## intermetallic ScPtCd (Cmcm, orthorhombic), (011) face
r2SCAN results
surface energy: 1.13 J/m2